DFT results

BaMoO3 [C2221] by r2SCAN+U -> Ba a-axis RMS displacement at 298 K 0.092 Å, b-axis RMS displacement of Ba at 298 K 0.093 Å, √⟨u_c²⟩ of Ba at 298 K 0.179 Å, Mo a-axis RMS displacement at 298 K 0.065 Å, b-axis RMS displacement of Mo at 298 K 0.069 Å, √⟨u_c²⟩ of Mo at 298 K 0.068 Å